Crystal; Space group; Case; Method; Energy relative to the R3m order with 25% unlike pairs [meV/atom]
ordered Ga0.5Al0.5P; #160; R3m order with 50% unlike pairs; GFN1-xTB (tight binding); -16.80